First-principles data

Task: estimate the MACE-MPA-0 (machine-learned potential) result for AlBSb₂ (space group P4̄m2, No. 115).
Answer: volume 23.8 Å³/atom